DFT results

Within r²SCAN+rVV10, CrTiSe4 (P2/m) is found to have an E_exf of 19.7 meV Å⁻², an exfoliation energy of 69 meV atom⁻¹, an exfoliation energy E_exf referenced to a more stable stacking sequence of 22.2 meV Å⁻², a monolayer DOS at E_F of 0.31 per eV per atom and a monolayer work function of 5.93 eV.
A carbon atom occupying a nitrogen lattice site in Sr2CaBN3 (P4/mmm) (2h site at (0.5, 0.5, 0.34)) was studied in hybrid DFT (HSE06), where its ε(1−/0) − E_v equals 0.00 eV and its E_c − ε(1−/0) equals 1.70 eV.
Within DFT (r2SCAN), a random alloy of Pd0.75Pt0.25Si (Pnma) is found to have an E_f of -0.56 eV atom⁻¹.
Within r²SCAN with HSE06 band edges, interstitial oxygen in Bi12GeO20 (I23) (optimal growth conditions for forming the defect) (remark: further charges may be stable) is found to have a formation energy with the Fermi level at midgap of 1.70 eV.
Within DFT (r2SCAN), a (0001) slab of freboldite (CoSe) (top layer half a plane of Se, then Co) is found to have a surface energy σ of 0.75 J/m^2.
A sulfur vacancy in Cu3AsS4 (I-42m) (optimal growth conditions for forming the defect) was studied in r²SCAN with HSE06 band edges (remark: further charges may be stable), where its formation energy with the Fermi level at midgap equals 0.92 eV.
An interstitial hydrogen atom in BaLa2ZnS5 (I4/mcm) was studied in r²SCAN with HSE06 band edges, where its ε(1−/1+) − E_v equals 1.92 eV and its E_c − ε(1−/1+) equals 0.41 eV.
Within r²SCAN+rVV10, a self-trapped electron in AgInTeS (Cc) (remark: no self-trapped carrier was found) is found to have a polaron stabilization energy of 0.00 eV.
Within hybrid DFT (HSE06), interstitial antimony in chalcostibite-type CuSbSe2 is found to have an ε(1+/3+) − E_v of 0.44 eV and an E_c − ε(1+/3+) of 0.76 eV.
Within DD-RSH-CAM, interstitial oxygen in bismite (Bi2O3) is found to have an ε(0/2+) − E_v of 1.05 eV, an E_c − ε(0/2+) of 2.84 eV, an ε(2−/0) − E_v of 1.80 eV and an E_c − ε(2−/0) of 2.09 eV.
Within r²SCAN with HSE06 band edges, a fluorine atom occupying an oxygen lattice site in delta′-SrSiO3 (lattice site 4e (0.4, 0.63, 0.55), growth environment where the defect forms most readily) is found to have an energy of formation for net charge +1 with the electron chemical potential at the VBM of -3.11 eV and an energy of formation for net charge -1 with the electron chemical potential at the VBM of 7.14 eV.
Within hybrid DFT (HSE06), the (010) surface of NaGaBr4 (Pnma) (ending in half a plane of Br over NaGaBr2, from the bulk band edges) is found to have an electron affinity of 3.35 eV.
Within r²SCAN with HSE06 band edges, interstitial silicon in olivine-type Mg2SiSe4 (optimal growth conditions for forming the defect) (remark: further charges may be stable) is found to have an energy of formation for net charge -2 with the electron chemical potential at the VBM of 7.71 eV.
Within r²SCAN with HSE06 band edges, sulfur on the gallium site in Ag2GaBS4 (I-4) is found to have an ε(3−/2−) − E_v of 1.96 eV and an E_c − ε(3−/2−) of 0.86 eV.
Within DFT (r2SCAN), the (103) surface of Pt3AgZn2 (P4/mmm) (ending in Pt over PtAgZn2) is found to have a WF of 4.96 eV.
Within r²SCAN with HSE06 band edges, an antimony vacancy in lapieite (CuNiSbS3) is found to have a luminescence band width at 300 K for capture of an electron by the defect with charge +1 of 0.22 eV.
The (110) surface of VSiO3 (C2/c) (ending in O over V, from the bulk band edges) was studied in hybrid DFT (HSE06), where its electron affinity equals 1.40 eV.
Within r²SCAN with HSE06 band edges, a rubidium vacancy in RbLiHfS3 (Cmcm) (remark: further charges may be stable) is found to have a number of unpaired electrons in the 0 charge state of 1 and a number of unpaired electrons in the -1 charge state of 0.00.
Within hybrid DFT (HSE06), a carbon atom occupying a phosphorus lattice site in K3AlP2 (P-1) (on the 2i (0.28, 0.78, 0.86) site) is found to have an ε(1−/0) − E_v of 1.37 eV and an E_c − ε(1−/0) of 0.03 eV.
Within r²SCAN+rVV10, YSbI6 (C2) is found to have a computed monolayer band gap of 3.00 eV, a computed monolayer direct band gap of 3.00 eV and a computed E_g (monolayer, with SOC) of 2.62 eV.
Within RPA+ on r²SCAN's orbitals, Sn migration by the interstitial mechanism in ZnTe (zinc-blende, charge 0) (remark: this method missed its lab check) is found to have an E_m (3D) of 0.43 eV.
The calcium-barium pair (Ca_Hf–Ba_Hf) in monoclinic HfO2 was studied in DFT (r2SCAN) (remark: the host may rearrange around Ba_Hf–Ca_Hf(0)), where its metastable ε(1−/0) − E_v equals 0.96 eV.
Within DFT (r2SCAN), a pair of Ge_Mn and Mn_Ge antisite defects in La6MnGe2S14 (P3) (charge: 0) is found to have an antisite pair formation energy (nearby sites) of 2.00 eV.
Within DFT (r2SCAN), a (100) slab of pyrite CoS2 (top layer S, then Co) is found to have a WF of 4.75 eV.
A zirconium atom occupying a lutetium lattice site in scheelite LuNbO4 (optimal growth conditions for forming the defect) was studied in r²SCAN with HSE06 band edges (remark: further charges may be stable), where its formation energy with the Fermi level at midgap equals -1.17 eV.
A tin atom occupying an indium lattice site in BiInSe3 (R3m) was studied in r²SCAN+rVV10 with HSE06 band edges, where its zero-phonon line energy E_ZPL for capture of a hole by the defect with charge 0 equals 0.77 eV, its E_rel (h⁺ capture at q = 0) equals 0.29 eV, its mean phonon energy ħω for hole capture at q = 0 equals 17 meV, its lower bound on the Huang–Rhys factor S for hole capture in charge state 0 equals 17.3, its classical energy barrier for hole capture by multiphonon emission at charge 0 equals 0.19 eV and its emission maximum assuming radiative hole capture by a center of charge 0 equals 0.48 eV.
Within PBE0, the hydrogen-vacancy pair (H_i–V_O) in α-quartz SiO2 (P3221) is found to have a metastable ε(0/1+) − E_v of 5.58 eV and a metastable ε(1−/0) − E_v of 5.59 eV.
Within DFT (r2SCAN), the (10-11) surface of PbTaS2 (P63/mmc) (ending in half a plane of S over Pb and, on the other side, ending in half a plane of S over S and Ta) is found to have a mean surface energy γ of 0.97 J/m^2 and a half the trace of the mean surface stress tensor (tensile positive) of 0.3 N/m.
Within r²SCAN with HSE06 band edges, K vacancy in KNa2YSi6O15 (Imma) (in the growth that favours it most) (remark: further charges may be stable) is found to have an energy of formation for net charge 0 with the electron chemical potential at the VBM of 1.70 eV and an energy of formation for net charge -1 with the electron chemical potential at the VBM of 3.52 eV.
The (10-11) surface of B6P (R-3m) (ending in P over B, from the bulk band edges) was studied in DFT (r2SCAN), where its VBM depth below vacuum equals 6.81 eV.
Within r²SCAN+rVV10 with HSE06 band edges, a europium atom occupying a calcium lattice site in Ba2CaTe3 (P-3m1) is found to have a number of unpaired electrons in the +1 charge state of 6 and a number of unpaired electrons in the 0 charge state of 7.
Within r²SCAN+rVV10, Mn at infinite dilution in BaAs3 (C2/m) (remark: it replaces As) is found to have a ΔH_soln (at solute saturation) of 1.48 eV, a ΔV on adding the solute of 3.5 Å³ per solute atom and an impurity moment μ_imp of 4.1 Bohr magnetons.